DFT results

the reaction Hacac* → acac* + H* on Ru(0001), Hacac: acetylacetone (enol), acac: acetylacetonate
functional: harmonic transition-state theory on RPBE//rev-vdW-DF2
log10 of the backward rate constant in site⁻¹ s⁻¹ at 300 °C and unit coverages: 3.7
log10 of the reactive sticking coefficient at 300 °C: -12.4

Ni_Mo defect 0.6 Å beneath the Si-terminated (110) surface of Mo3Si
functional: rev-vdW-DF2
perpendicular height of nickel measured from the outermost atoms of the clean surface: -0.72 Å
Ni off-centering distance: 0.32 Å
r(Ni–nearest Si): 2.51 Å
r(Ni–nearest Mo): 2.60 Å
Ni Bader charge: -0.16 e
maximum relaxation distance of any host atom: 0.08 Å

first transition state in the aqueous cleavage of the Si-C bond of Si(OH)3-CH3 (a cluster model of a low-k organosilicate) by OH⁻ with N(CH3)4⁺, 3 further explicit waters, etchant at 1 mol/L, its parts already together, associative path; at this point: Si-O forms
functional: ωB97M-V/SMD//B3LYP-D4
Wiberg bond index of the Si–C bond to the leaving group: 0.79
IAO-derived charge of the silicon center: 1.78 e
IAO charge on the leaving C: -0.92 e
Si-O WBO (bond being formed): 0.23

MoP in P-6m2, no. 187, isolated 0.84 nm thick (10-10) slab, thickness: 6 atomic layers, non-equivalent faces, top termination: P, top-side adsorbate: F (ordered, 9.7 atoms/nm²), T = 300 K, J ∥ [0001]
functional: DFT-r2SCAN
remark: not checked against measurements
ballistic conductance normalised to width: 7.95 G₀/nm
area-normalized ballistic conductance: 0.733 ×10¹⁵ S/m²
ballistic conductance per area normalized to the bulk value: 0.998
conductivity relative to bulk at the same constant relaxation time: 0.525
G_bal/G_bal,clean along the same crystal direction: 0.979

diamond cubic Si in Fd-3m, Pt on Si's site next to interstitial Na, net spin 0 μB at charge +1 and 1 μB at charge 0
functional: HSE06 + one-dimensional multiphonon theory
remark: the spin is unsure; the carrier changes its orbital on the way; from an extrapolated curve; other routes probably dominate; such values missed their lab check badly, and real capture can be far faster
direct multiphonon electron capture cross-section at 300 K, charge state +1: 8.1e-21 cm²
direct multiphonon electron capture cross-section at 150 K, charge state +1: 8.6e-23 cm²
direct multiphonon electron capture cross-section at 450 K, charge state +1: 1.4e-19 cm²
direct multiphonon electron capture coefficient at 300 K for the defect in charge state +1: 1.7e-13 cm³/s
local Arrhenius activation energy of the electron-capture cross-section σ_n at about 300 K, trap charge +1 before capture: 0.18 eV

non-crystalline In-Ga oxide of metal composition In:Ga = 1:5, O atom (neighbours Ga at 1.86 Å (which has 4 O), Ga at 1.89 Å (5 O), In at 2.15 Å (4 O); 5.02 Å from the defect) at an O vacancy holding one H (charge 0; as H on metal; the missing O was bonded to 3 Ga; nearest metals Ga at 1.7 Å, Ga at 1.9 Å, Ga at 2.2 Å, In at 3.1 Å and Ga at 3.4 Å)
functional: DFT-r2SCAN
remark: a learned potential made the glass; this form is never the stable one in HSE06
s-orbital spin population in the atom's PAW sphere: 0.010 electrons
atomic p spin population (PAW sphere): 0.064 electrons

V_O at the 180° (010) domain wall in orthorhombic Pca2_1 ZrO2, sign-flipped tetragonal distortion, zero polar-layer shift, Pbca-like at the wall, q = +2, defect at x = 0.25, y = 0.25, z = 0.25 of the nonpolar parent cell, 4-fold O site, areal density 1/(54 Å²) on the wall, wall migration with oxygen passing through the plane of cations
functional: LDA on r2SCAN+rVV10 geometries
remark: not checked against measurements; uncorrected for its images' field, which can attract the wall
activation energy for the domain wall to step through the defect (easier direction): 1.044 eV
barrier to the wall stepping through the defect in the less favourable direction: 1.164 eV
E_a for domain-wall motion past the defect (overall, easy direction): 1.255 eV
E_a for domain-wall motion past the defect (overall, hard direction): 1.257 eV

RuTi in Pm-3m, W migration by the vacancy mechanism, on Ru's site, paired with a vacancy of Ru
functional: RPBE on r2SCAN geometries
remark: not checked against measurements; an upper bound; activation energies built on it missed their lab check
3D migration barrier: 3.94 eV
E_saddle,max (solute hops) − E_min (solute–vacancy pair): 3.50 eV

clean Co(0001), ordered monolayer of the amine C18H39N (R-NH2 → RNH2*, R = octadecyl), molecular coverage 5.44 nm⁻², 2 per periodic cell
functional: r2SCAN+rVV10 on rev-vdW-DF2 geometries
remark: this kind of calculation missed its lab check; such changes were mostly too negative
ΔΦ: -3.31 eV

amorphous HfF4 model, reaction Hf(acac)* + F* + Hacac(g) → Hf(acac)2* + HF(g) at a top Hf atom (originally bonded to 6 F), periodic surface cell, 1.39 nm² in area
functional: r2SCAN+rVV10
remark: not checked against measurements; a state may be metastable; one site of one small amorphous model
energy change on ligand uptake: -0.29 eV

reaction AlH(CH3)2(g) + Si2H6(g) → Al(SiH3)(CH3)2(g) + SiH4(g)
functional: transition-state theory with Eckart tunneling on ωB97M-V//ωB97X-D3(BJ)
remark: not checked against measurements
common logarithm of the high-pressure limiting rate coefficient in cm³ molecule⁻¹ s⁻¹ at 100 °C: -24.5
common logarithm of the high-pressure limiting rate coefficient in cm³ molecule⁻¹ s⁻¹ at 200 °C: -22.4
common logarithm of the high-pressure limiting rate coefficient in cm³ molecule⁻¹ s⁻¹ at 300 °C: -20.9
common logarithm of the high-pressure limiting rate coefficient in cm³ molecule⁻¹ s⁻¹ at 400 °C: -19.9

α-quartz SiO2, fluorine–vacancy defect pair (F_O–v_Si), global-minimum configuration found for each charge state
functional: DFT-HSE06
remark: depends on the cell's size; not checked against measurements
lowest principal value of the defect elastic dipole, q = -1, Fermi energy at the valence-band maximum (expansion positive): -16.0 eV
middle principal elastic dipole moment at charge -1, Fermi level at VBM (sign convention: positive expands the crystal): 4.6 eV
largest elastic dipole eigenvalue at charge -1, Fermi energy at the valence-band maximum (positive if the lattice expands): 8.2 eV

gaseous Mo(CO)4(SMe2), name: tetracarbonyl(dimethyl sulfide)molybdenum
functional: ωB97X-D3(BJ)
Hirshfeld atomic charge of Mo: 0.23 e
least positive net Hirshfeld charge on one coordinated CO: -0.18 e
highest net charge on an individual carbonyl ligand from Hirshfeld population analysis: -0.08 e
Hirshfeld charge on the dimethyl sulfide ligand: 0.23 e

amorphous Al2O3 surface with an F coverage of 7.2 nm⁻², reaction Al* + 3 F* + 2 Zn(C2H5)2(g) → Al vacancy + AlF(C2H5)2(g) + 2 ZnF(C2H5)(g) at a top Al atom (originally bonded to 2 O and 2 F), periodic surface cell, 1.11 nm² in area
functional: ωB97M-V//r2SCAN+rVV10
remark: r2SCAN+rVV10 missed its lab check on which materials etch; one patch of a glass that a learned potential made; the surface is metastable, as it has a lower form
overall reaction energy per atom removed: 4.51 eV

anatase-phase TiO2 in which 1 Al and 1 P replace Ti atoms in a cell of 16 formula units, lowest-energy configuration found, zero stress, space group P1, axes of the ideal anatase cell with a ≤ b
functional: DFT (LDA)
remark: the same calculation in PBEsol on the r2SCAN+rVV10 structure missed its lab check; one mode may be slightly unstable
optical dielectric constant along the a axis: 6.50
high-frequency dielectric constant along b: 6.07
ε^∞_cc: 5.67

isolated neutral Li–Co atom pair, minimum-energy electronic state among those found
functional: scalar-relativistic r2SCAN
energy of the highest occupied orbital at an internuclear distance of 0.3 Å: -5.71 eV
energy of the highest occupied orbital at an internuclear distance of 0.35 Å: -5.13 eV
energy of the highest occupied orbital at an internuclear distance of 0.4 Å: -4.61 eV
energy of the highest occupied orbital at an internuclear distance of 0.45 Å: -4.19 eV
energy of the highest occupied orbital at an internuclear distance of 0.5 Å: -3.88 eV
energy of the highest occupied orbital at an internuclear distance of 0.6 Å: -3.49 eV

bilayer PtSe2 stacked AbC AcB with one layer rotated in plane by 180°, stacking written from the bottom layer up, anion sites capitalized
functional: DFT (LDA)
remark: not checked against measurements
vertical distance between the nearest atomic planes of adjacent layers: 2.650 Å
electrostatic potential step Δφ across the slab (vacuum above minus below): 109.7 mV
rigid-layer shear (C) mode frequency: 20.4 cm-1
layer-breathing mode (LBM) frequency for rigid layers: 31.7 cm-1
atom-averaged electrostatic potential of the upper layer minus that of the lower layer: 95.1 mV

gaseous LaOF, name: fluorooxolanthanum
functional: ωB97X-D3(BJ)
La–O distance: 1.922 Å
La–F distance: 2.190 Å
angle F-La-O: 113 deg

L12 LaPd3
functional: RPBE + Boltzmann transport with electron-phonon scattering
remark: the same calculation in r2SCAN missed its lab check on Hall coefficients for a constant mean free path
low-field ordinary Hall constant at 295 K (positive if hole-like): 1.91 ×10⁻¹⁰ m³/C
lattice-scattering-limited Hall mobility at 295 K: 23 cm2/V·s

anatase TiO2 in I4_1/amd, no. 141, nitrogen–nitrogen defect pair (N_O–N_O), global-minimum configuration found for each charge state
functional: DFT-r2SCAN
remark: the pair may not be bound; not checked against measurements
relaxation volume for q = -2, E_F at the VBM: 3.3 Å^3
relaxation volume (charge state -2, electron reservoir at the CBM): 4.4 Å^3
strain derivative of the defect formation energy, dE_f/dε, for biaxial tension in the (001) plane, q = -2, E_F at the VBM: -175 meV/%
dE_f/dε (uniaxial stress ∥ [100], tensile ε > 0, q = -2, E_F = E_VBM): -71 meV/%

gaseous Rh(O2CH)2⁺, cation of: bis(formato)rhodium
functional: ωB97M-V//ωB97X-D3(BJ)
remark: a ground state's spin is unsure
ground-state spin multiplicity (2S + 1): 1

a-HfO2 slab with 6.7 surface OH per nm², reaction [C4H10O3P]* + Ru(tmm)(CO)3 → [C4H10O3P]Ru(tmm)(CO)2* + CO (Ru(tmm)(CO)3 = tricarbonyl(trimethylenemethane)ruthenium) at a full inhibitor layer of butylphosphonic acid (bound by BuPO3H2 + OH* → PC4H10O3* + H2O; 3.3 per nm²), less one molecule per cell,, 1.19 nm² of surface per supercell
functional: ωB97M-V//r2SCAN+rVV10
remark: not checked against measurements; one patch of a glass that a learned potential made
ΔE_rxn (separated reactants → adsorbed products): 0.33 eV

clean RuAl(110) slab, N atom (bonded to 2 C and Ti; N-C 1.43 to 1.44 Å, N-Ti 1.95 Å) of intact adsorbed Ti(NMe2)4, surface coverage 1.00 nm⁻²
functional: PBEsol ΔSCF on r2SCAN+rVV10 geometries
remark: its lab check passed, but had no case like this
nitrogen 1s electron binding energy below the Fermi level after calibration against a single experimental peak: 398.31 eV

Cu2O(100) model of Cu native oxide with 5.6 bridging OH nm⁻² compared with amorphous SiO2 with 4.1 OH nm⁻², initial uptake of tricarbonyl(trimethylenemethane)ruthenium after the inhibitor aniline (100 Pa; a layer with a one-molecule gap in each cell wherever it stays), precursor partial pressure 10 Pa
functional: transition-state theory on r2SCAN+rVV10 (no better than guessing on published processes)
remark: this method missed its lab check on sticking probabilities; first steps on ideal surfaces, not a film's selectivity; one patch of a glass that a learned potential made; the limits are for a further step that takes 1 s or no time; the reference surface relaxed to a lower form; the slab has a lower form; this approach missed its lab check on selectivity; uptake on oxidised Cu is rough
lower bound on log₁₀(r_Cu,ox/r_SiO2) for oxidized Cu at 250 °C: -8.9
lower bound on log₁₀(r_Cu,ox/r_SiO2) for oxidized Cu at 350 °C: -7.3
upper estimate of the log10 relative uptake rate, surface-oxidized Cu versus SiO2, at 250 °C: -7.4
upper estimate of the log10 relative uptake rate, surface-oxidized Cu versus SiO2, at 350 °C: -4.0